Calculated properties

Within r2SCAN, a Ga atom (bonded to 4 O; 2.91 Å from the defect) at an O vacancy holding one H (charge -1; as H on metal; the missing O was bonded to 3 Ga; nearest metals Ga at 1.9 Å, Ga at 2.2 Å, Ga at 2.5 Å, Ga at 2.5 Å and Ga at 2.9 Å) in amorphous In-Ga oxide (In:Ga = 1:2) (remark: not checked against measurements; a learned potential made the glass; metals trap two of the electrons, and in HSE06 such forms are almost never as stable as charge +1; includes a lasting rearrangement of the glass; without the cell's charged background, about 0.2 eV higher per unit of positive charge; with the core hole its sign may differ) is found to have a Ga 1s binding energy shift in the initial-state approximation, relative to the Ga mean in the pristine film of -0.28 eV and a ΔEB(Ga 1s, initial state) with respect to the same site in the defect-free cell of 0.07 eV.